Simulation summary

1. orthorhombic TaWSi<sub>4</sub>(010) surface (Cmmm, #65), t<sub>film</sub> = 8.0 Å: PBE surface energy 2.2 J/m²
2. trigonal Co<sub>2</sub>NiSi<sub>6</sub>(10-10) surface (P-3m1, #164), t<sub>film</sub> = 9.8 Å: PBEsol surface energy 2.1 J/m²
3. B2 CoAl (Pm-3m), (110) surface, 7.9 Å film: LDA surface energy 2.6 J/m²
4. orthorhombic CaBi<sub>2</sub>(001) surface (Cmcm, #63), t<sub>film</sub> = 6.8 Å: PBEsol surface energy 0.7 J/m²